Simulation summary

Calculations on a Gaᵢ-Ca_Ga pair in GaN (gallium nitride) (charge +2, atom: N with 3 Ga at 1.87 to 1.96 Å and 1 Ca at 2.09 Å, 2.1 Å from the defect) with HSE06 ΔSCF on r²SCAN geometries (remark: such values missed their lab check) yield a binding-energy shift of the N 1s photoemission peak from its position in the defect-free material of -0.21 eV.